compound	system	method	remark	ε⊥(0) relative to c at fixed strain	static relative permittivity εr along c at constant strain
wurtzite AlN with Zn on 8.33% of the cation sites and Ti on 8.33% of the cation sites	(0001) film at -2% biaxial strain, one quasi-random Al40Zn4Ti4N48 cell	GGA-PBEsol	not checked against measurements	9.05	11.47
beryllium-doped wurtzite ZnO (50% of cation sites)	stress-free, one quasi-random Zn24Be24O48 cell	HSE	not checked against measurements	8.79	10.12
wurtzite GaN in which Mg replaces 18.8% of the cations and 6.25% of the N sites are left vacant for charge compensation	stress-free, one quasi-random Ga39Mg9N45 cell	r²SCAN+rVV10	not checked against measurements	9.70	10.68
wurtzite AlN with Mg on 16.7% of the cation sites and Si on 16.7% of the cation sites	(0001) film at -2% biaxial strain, one quasi-random Al32Mg8Si8N48 cell	GGA-PBEsol	not checked against measurements	8.30	9.71
Si-doped wurtzite AlN with Si on 6.25% of cation sites and charge-compensating vacancies on 2.08% of cation sites	(0001) film at +3% biaxial strain, one quasi-random Al44Si3N48 cell	r²SCAN+rVV10	not checked against measurements	8.49	10.00
gallium-doped wurtzite Al0.67Sc0.33N (50% of cation sites)	stress-free, one quasi-random Ga24Sc16Al8N48 cell	r²SCAN	-	10.39	13.02
wurtzite GaN with Si on 18.8% of the cation sites and compensating vacancies on 6.25% of the cation sites	stress-free, one quasi-random Ga36Si9N48 cell	r²SCAN	not checked against measurements	9.45	10.56
magnesium-doped wurtzite ZnO (16.7% of cation sites)	(0001) film at +2% biaxial strain, one quasi-random Zn40Mg8O48 cell	r²SCAN	not checked against measurements	8.36	9.52
gadolinium-doped wurtzite Ga0.75Sc0.25N (16.7% of cation sites)	stress-free, one quasi-random Ga28Sc12Gd8N48 cell	r²SCAN	not checked against measurements	11.74	15.47
boron-doped wurtzite Al0.75Sc0.25N (8.33% of cation sites)	(0001) film at +2% biaxial strain, one quasi-random Al32Sc12B4N48 cell	GGA-PBEsol	not checked against measurements	10.56	14.57
scandium-doped wurtzite GaN (8.33% of cation sites)	(0001) film at +2% biaxial strain, one quasi-random Ga44Sc4N48 cell	r²SCAN+rVV10	not checked against measurements	10.44	11.59
wurtzite Al0.75Sc0.25N in which Zn replaces 12.5% of the cations and 4.17% of the N sites are left vacant for charge compensation	stress-free, one quasi-random Al30Sc12Zn6N46 cell	HSE	-	9.32	13.28
cadmium-doped wurtzite ZnO (50% of cation sites)	stress-free, one quasi-random Zn24Cd24O48 cell	r²SCAN	not checked against measurements; the gap is narrow, which makes responses unsure	10.78	11.67
boron-doped wurtzite AlN (8.33% of cation sites)	(0001) film at +1% biaxial strain, one quasi-random Al44B4N48 cell	LDA	not checked against measurements	8.58	10.08
yttrium-doped wurtzite GaN (16.7% of cation sites)	(0001) film at -1% biaxial strain, one quasi-random Ga40Y8N48 cell	r²SCAN	not checked against measurements	10.50	12.31
Zn-Hf co-doped wurtzite GaN with 12.5% Zn and 12.5% Hf on the cation sites	stress-free, one quasi-random Ga36Zn6Hf6N48 cell	r²SCAN	not checked against measurements	10.52	13.17